Computed values

| Compound | Symmetry | Case | Theory | Electronic DOS in a window of about ±0.2 eV centered on the Fermi energy [states/eV per atom] |
|---|---|---|---|---|
| LaGa3 | C2/m | (001) surface, 6.9 Å film | LDA | 0.662 |
| (100) TiIrAl<sub>2</sub> surface | I-4m2 | 9.7 Å film | PBEsol | 0.627 |
| MgLaGa<sub>2</sub>Al | I-4m2 | - | r2SCAN+SOC | 0.461 |
| (110) MgIr<sub>4</sub> surface | I4/m | 17.2 Å film | OFR2 | 0.793 |
| Au2Cu8Si | C2/m | (100) surface, 6.3 Å film | HISS | 0.288 |
| SrCuSn<sub>2</sub> | - | (001)-oriented film, about 9 Å thick, with Ge for the outermost Sn | HSE06 | 0.387 |
| (100) ScNi<sub>2</sub>Al<sub>2</sub> surface | P4/nmm | 7.6 Å film | r2SCAN | 0.509 |
| (110) HfTiMoNi surface | F-43m | 8.8 Å film | PBEsol | 0.865 |